Computed values

Compound; Space group; Functional; Formation energy [eV per atom]; measured
lutetia (Lu2O3); P42/nmc, no. 137; r2SCAN+rVV10; -3.73; Lu2O3 (C-type, Ia-3): formation enthalpy -1878 kJ/mol
Ni2NbO5; P1; r2SCAN+U; -1.88; -
LaInSe3; Pnma; r2SCAN+rVV10; -1.44; -
Hg2CdI4; I-42m, no. 121; r2SCAN+rVV10; -0.38; -
Ag4WTe4; P-43m; r2SCAN+rVV10; 0.22; -
SrPbHf2O6; Pmn21, no. 31; r2SCAN; -3.20; -
SrCu4As2; R-3m, no. 166; r2SCAN; -0.41; -
BaYZrPdAu; Cmcm, no. 63; r2SCAN; -0.62; -
SrAu5Al2As; P21/m, no. 11; r2SCAN; -0.53; -
KMnO2; Cmcm, no. 63; r2SCAN+U; -1.92; -
AgHf2BO6; P21/c, no. 14; r2SCAN; -2.92; -
Ti6MnGe; P21/m; r2SCAN; -0.24; -
BaSrCa2Si2; Pmc21, no. 26; r2SCAN; -0.54; -
Fe2VO5; Cc, no. 9; HSE06; -2.05; -
YAg2ScO4; P21/m, no. 11; r2SCAN; -2.47; -
Na2GaBO4; P21/c, no. 14; r2SCAN; -2.19; -